Calculated properties

Hf2CN [P4/mmm] by PBE -> density of states within about 0.2 eV of the Fermi level 0.220 states/eV per atom, mean Fermi velocity 9.014 10⁵ m/s
Mg3Zn2CdO6 [P31m] by PBEsol -> bulk modulus 126 GPa
SrMg2CO [P3m1], under biaxial strain of -2.4% in the (10-10) plane by HSE06 (remark: doubtful: the step to a band edge, which was taken from another method's bands, may not hold here) -> theoretical band gap 0.00 eV
Pd2TeSeS2 [Pc], +3.6% uniaxial strain along [001] by PET-MAD-S 1.6 (machine-learned potential) -> volume 23.7 Å³/atom
ThSi2 [I4/mmm] by r²SCAN+SOC (remark: doubtful) -> density of states within about 0.2 eV of the Fermi level 0.610 states/eV per atom
ZrSiO4 [Cmmm] by r2SCAN -> density 4.922 g/cm³, mean distance to the nearest neighbour 1.849 Å, lattice constant a 6.356 Å, lattice constant b 6.557 Å, lattice constant c 2.968 Å, mean distance from the Zr site to its 6 nearest neighbours 2.076 Å [experiment: ZrSiO4 (phase not stated): density = 4.5 g/cm³ (288 to 298 K)]
SrZnS2 [R-3m] by MACE-MPA-0 (machine-learned potential) -> elastic constant C11 70.58 GPa, elastic constant C12 80.39 GPa, elastic constant C13 40.97 GPa, elastic constant C33 106.2 GPa, elastic constant C44 16.75 GPa
MoAsBr [R3m], at 0.5 gigapascals by PBE+D3(BJ) (remark: without LO-TO splitting) -> highest zone-center phonon 309 cm-1
NaGdSi2O6 [P-1] by PBE+U -> volume 14.9 Å³/atom
Ba3Sc2O5F2 [I4/mmm] by LAK -> volume 16.3 Å³/atom
Ga2ScBN4 [Cm] by rSCAN -> theoretical smallest direct gap 2.556 eV
ordered Cd0.5Hg0.5Br2, freestanding sheet, in the CdHgCl4 lattice by PBE -> electron affinity 4.71 eV
LaYTe6 [Amm2], +1% biaxial strain in (001), no Poisson relaxation by LDA -> theoretical band gap 0.00 eV
HfZrTi4N6 [C2/m] by SevenNet-0 (machine-learned potential) -> volume 10.4 Å³/atom
BiVS4 [P2/m] by PBE+D3(BJ) -> mean distance from the S site to its first shell of neighbours 2.380 Å
BaSrNb2O6 [P4/mmm], at 10 gigapascals by PBEsol -> density of states within about 0.2 eV of the Fermi level 0.233 states/eV per atom